Calculated properties

Compound, Case, Theory, Remark, Result
α-SiO2 (cristobalite) (101) functionalized with 4.9 OCH3 groups per nm², "etch step (*O)3Si(OCH3) + HF(g) → (*O)3SiF + CH3OH(g) (HF replacing OCH3), 1.63 nm² cell", HSE06-D3(BJ)//r2SCAN+rVV10 with a CCSD(T) cluster correction, r2SCAN+rVV10 missed its lab check on barriers, barrier height ΔE‡ above the adsorbed pre-reaction complex 1.34 eV; transition-state energy relative to the separated reactants 0.92 eV; reverse barrier from the adsorbed products 1.53 eV
adsorbate-free Ge(100) reconstructed p(2×2) with buckled dimers, "reaction Zr(NMe2)4 → Zr(NMe2)3* + NMe2* (dissociative adsorption), 1.28 nm² cell", r2SCAN+rVV10, this method missed its lab check on barriers; crowded by its periodic images; the saddle may be that of another motion, "ΔE‡ (from the adsorbed state) 0.41 eV; transition-state energy relative to the separated reactants -2.71 eV; reverse barrier height E_b,rev 0.04 eV"
"H/Si(110) surface, H-covered everywhere but the reaction site", "reaction SiH3Cl(g) → SiH2Cl* + H* (dissociative adsorption) at two top atoms that face each other across a trough (bare Si and bare Si), 1.25 nm² cell", RPBE//r2SCAN+rVV10, r2SCAN+rVV10 missed its lab check on barriers, "ΔE‡ (from the adsorbed state) 0.32 eV; transition-state energy relative to the separated reactants 0.45 eV; reverse barrier height E_b,rev 2.27 eV; overall kinetic barrier (largest cumulative energy climb between any state and a later one) 0.45 eV"